First-principles data

When SnZnTi4N2 (P-6m2) is calculated with DFT-r2SCAN, the permittivity at 633 nm (ε1) is -0.23 and the permittivity at 633 nm (ε2) is 20. When ZnCu3Ca3 (Cmcm) is calculated with DFT-r2SCAN, the permittivity at 633 nm (ε1) is -13 and the permittivity at 633 nm (ε2) is 9.0. When EuRh3B2 (P6/mmm) is calculated with DFT-r2SCAN, the permittivity at 633 nm (ε1) is -0.44 and the permittivity at 633 nm (ε2) is 21. When InPt4La (F-43m) is calculated with DFT-r2SCAN, the permittivity at 633 nm (ε1) is 9.3 and the permittivity at 633 nm (ε2) is 28. We ran DFT-r2SCAN on Zn4TaZr (F-43m) and found that its permittivity at 633 nm (ε1) is -1.5 and its permittivity at 633 nm (ε2) is 18. We ran DFT-r2SCAN on TiNbRu (Cmcm) and found that its permittivity at 633 nm (ε1) is 10 and its permittivity at 633 nm (ε2) is 38. When InZrIr2 (I4/mmm) is calculated with DFT-r2SCAN, the permittivity at 633 nm (ε1) is 17 and the permittivity at 633 nm (ε2) is 18. When BaPtAuBiSb (P21/m) is calculated with r2SCAN+rVV10, the permittivity at 633 nm (ε1) is -2.1 and the permittivity at 633 nm (ε2) is 12. When AlCuY2 (Amm2) is calculated with DFT-r2SCAN, the permittivity at 633 nm (ε1) is -7.4 and the permittivity at 633 nm (ε2) is 13. We ran DFT-r2SCAN on GaAl14Ge (Amm2) and found that its permittivity at 633 nm (ε1) is -62 and its permittivity at 633 nm (ε2) is 23. We ran DFT-r2SCAN on ScRuGe (P-62m) and found that its permittivity at 633 nm (ε1) is 4.7 and its permittivity at 633 nm (ε2) is 22. When Mg8Ir2In (C2/m) is calculated with DFT-r2SCAN, the permittivity at 633 nm (ε1) is -13 and the permittivity at 633 nm (ε2) is 19. We ran r2SCAN+rVV10 on La6As3Se2S (C2/m) and found that its permittivity at 633 nm (ε1) is 5.5 and its permittivity at 633 nm (ε2) is 1.2. When PtAu2Sn2Bi2 (C2/m) is calculated with DFT-r2SCAN, the permittivity at 633 nm (ε1) is -22 and the permittivity at 633 nm (ε2) is 22. We ran DFT-r2SCAN on Pt9Sc2Y (P4/mmm) and found that its permittivity at 633 nm (ε1) is 22 and its permittivity at 633 nm (ε2) is 26. We ran DFT-r2SCAN on Sr3Ru2Ge7 (Cmmm) and found that its permittivity at 633 nm (ε1) is -4.3 and its permittivity at 633 nm (ε2) is 14. We ran DFT-r2SCAN on Zn3RuLa (P2_1/m) and found that its permittivity at 633 nm (ε1) is 2.3 and its permittivity at 633 nm (ε2) is 22. We ran DFT-r2SCAN on NbWMo2 (F-43m) and found that its permittivity at 633 nm (ε1) is -2.8 and its permittivity at 633 nm (ε2) is 26. We ran DFT-r2SCAN on ScAgTe2O8 (Cmmm) and found that its permittivity at 633 nm (ε1) is 5.0 and its permittivity at 633 nm (ε2) is 1.9. We ran DFT-r2SCAN on BiPd2Sc (Fm-3m) and found that its permittivity at 633 nm (ε1) is -6.2 and its permittivity at 633 nm (ε2) is 16. We ran DFT-r2SCAN on Ce2Zn5Pb (Cmcm) and found that its permittivity at 633 nm (ε1) is -0.95 and its permittivity at 633 nm (ε2) is 20. When Nb3SnS6 (P6_322) is calculated with DFT-r2SCAN, the permittivity at 633 nm (ε1) is 15 and the permittivity at 633 nm (ε2) is 8.6. When IrRh2CaC (P4/mmm) is calculated with DFT-r2SCAN, the permittivity at 633 nm (ε1) is -0.05 and the permittivity at 633 nm (ε2) is 25. When La2Ni4InGa (P-3m1) is calculated with DFT-r2SCAN, the permittivity at 633 nm (ε1) is -3.7 and the permittivity at 633 nm (ε2) is 19.